crystal	symmetry	observed	functional	remark	formation enthalpy [eV per atom]
CrRu3	Pmmn	-	HSE06 hybrid DFT	doubtful: it includes the strain energy of another functional's geometry	0.34
Ca2LaCu	P4mm, #99	-	vdW-DF3-opt1	doubtful: it includes the strain energy of another functional's geometry	-0.02
RbAgI2	I-4m2, #119	-	TM	doubtful: it includes the strain energy of another functional's geometry	-0.98
Sr3Ga2As4	C2/c, #15	-	DFT (PBEsol)	-	-0.87
LaAgO	P4/nmm, #129	-	HSE06 hybrid DFT	doubtful: it includes the strain energy of another functional's geometry	-2.09
CsAuF6	R-3m, #166	-	PET-MAD-S 1.6 (machine-learned potential)	-	-1.72
GaGe3C3N	Pm, #6	-	RPA@r2SCAN	-	0.08
AgNCO	P21/m, #11	formation enthalpy -21.1 kcal/mol (cyanate, 298 K)	GAM	doubtful: it includes the strain energy of another functional's geometry	-0.28
MgY2Ga2	P4/mbm, #127	-	r2SCAN meta-GGA	-	-0.65
Pd8Sn	I4/mmm, #139	-	HSE06 hybrid DFT	doubtful: it includes the strain energy of another functional's geometry	-0.35
V6BC3	C2/m, #12	-	HSE06 hybrid DFT	doubtful: it includes the strain energy of another functional's geometry	-0.58
K2LiAlH6	Fm-3m	-	HSE06 hybrid DFT	-	-0.30
Sc4CuAuAg6	I4mm, #107	-	r2SCAN+SOC	doubtful: it includes the strain energy of another functional's geometry	-0.38
Mo2Si3C5	Imm2, #44	-	DFT-LDA	doubtful: it includes the strain energy of another functional's geometry	0.38
MoPd3	I4/mmm, #139	-	SevenNet-0 (machine-learned potential)	-	-0.14
LiTl2TiCl6	R-3, #148	-	r2SCAN+rVV10	doubtful: it includes the strain energy of another functional's geometry	-1.72
ordered RuAl1.5Ga0.5	C2, #5	-	TM	-	-0.66
NaSrRhF6	P312	-	r2SCAN+rVV10	-	-2.92
DyIr2Si2	I4/mmm, #139	-	DFT (PBEsol)	-	-1.12
Sc3HfCu2	P4mm, #99	-	r2SCAN meta-GGA	-	-0.12
TaW2B6	R-3m, #166	-	r2SCAN meta-GGA	-	-0.26
AlSnO3	P-31m, #162	-	DFT (PBEsol)	-	-2.23
ordered Rb0.5K0.5SbS2	C2, #5	-	AM05	doubtful: it includes the strain energy of another functional's geometry	-0.76
W3Se5S	Cm, #8	-	r2SCAN+D3(BJ)	-	-0.67